DFT results

DFT-r2SCAN predicts that lithium magnesium germanate [Pmn2₁] has a m_e* of 0.46 m_0.

DFT-r2SCAN predicts that Be₂CdSe₃ [Fdd2] has a m_e* of 0.24 m_0.

r²SCAN+rVV10 gives Cs3AgSe [P21/m] a m_e* of 0.75 m_0.

DFT-r2SCAN predicts that V₂RbCs₃O₇ [C2/m] has a m_e* of 4.70 m_0.

DFT-r2SCAN gives BaAsF₁₀B [Pnma] a m_e* of 1.40 m_0.

r²SCAN+rVV10 predicts that OsPr₃I₃ [P2₁/m] has a m_e* of 1.20 m_0.

r²SCAN+rVV10 gives Zn₃PI₃ [Pm] a m_e* of 0.21 m_0.

DFT-r2SCAN gives triclinic CaSi₂O₅ a m_e* of 0.48 m_0.

r²SCAN+U gives RaCo₂As₂O₈ [R3̄] a m_e* of 0.40 m_0.

DFT-r2SCAN predicts that PbRaSi₂O₆ [Cmcm] has a m_e* of 0.82 m_0.

DFT-r2SCAN gives Bi₂PdRuHf₂ [I4̄2d] a m_e* of 0.17 m_0.

DFT-r2SCAN predicts that Tl2IrF6 [P-3m1] has a m_e* of 42.00 m_0.

r²SCAN+rVV10 gives C12H8CuIN2 [P-1] a m_e* of 3.10 m_0.

DFT-r2SCAN gives Mg2ZrO4 [C2/m] a m_e* of 0.97 m_0.

r²SCAN+rVV10 gives AlSb2Se2Cl4 [P-1] a m_e* of 1.40 m_0.

DFT-r2SCAN gives ScY₂Li₃S₆ [C2/m] a m_e* of 0.57 m_0.

r²SCAN+rVV10 gives In₂Sr₅As₆ [Pbam] a m_e* of 0.31 m_0.

r²SCAN+U gives AmCr₂LaO₆ [Pmc2₁] a m_e* of 17.00 m_0.

r²SCAN+rVV10 predicts that Na2AgNdI6 [R3] has a m_e* of 1.80 m_0.

DFT-r2SCAN gives NbPdCa₂O₆ [P2₁/m] a m_e* of 1.40 m_0.

r²SCAN+rVV10 gives SrLiBrCl₂ [P2₁/m] a m_e* of 0.42 m_0.

r²SCAN+rVV10 gives MoZnTeO₆ [P2₁2₁2] a m_e* of 1.70 m_0.

r²SCAN+rVV10 gives C₂H₁₀Cl₂N₂Pt [P4/mnc] a m_e* of 2.30 m_0.

DFT-HSE06 gives quadruple perovskite Mn₇BiO₁₂ [Cm] a m_e* of 0.87 m_0.

r²SCAN+rVV10 gives C₂₂H₁₈Cl₂N₂Pd [P1̄] a m_e* of 28.00 m_0.

r²SCAN+rVV10 gives ZnK₄Cl₆ [R3̄c] a m_e* of 0.53 m_0.

r²SCAN+rVV10 gives C16H28N2O16S2 [P-1] a m_e* of 6.40 m_0.

DFT-r2SCAN predicts that SnCuLaSe₂S [Cmcm] has a m_e* of 0.92 m_0.

r²SCAN+U gives WNi₂ZnO₆ [R3] a m_e* of 4.80 m_0.

r²SCAN+rVV10 gives SnKCsS₃ [C2/m] a m_e* of 0.95 m_0.

r²SCAN+rVV10 gives Cs2MnTe2 [Ibam] a m_e* of 1.10 m_0.

r²SCAN+rVV10 gives SnCa₃Te₄ [Cmmm] a m_e* of 0.41 m_0.